DFT results

Formula  Symmetry  Case  Functional  Remark  E_form [eV]
CuAl  R-3m, rhombohedral  neutral copper-on-aluminum antisite (Cu_Al), 32-atom simulation cell, Cu-rich chemical potentials  r²SCAN  doubtful: it includes the strain energy of another functional's geometry  -0.07
Ge3Si7  C2, monoclinic  neutral vacancy on the silicon sublattice (V_Si) (site 3 of 4), 40-atom simulation cell, Ge-rich chemical potentials  GGA-PBE  -  3.26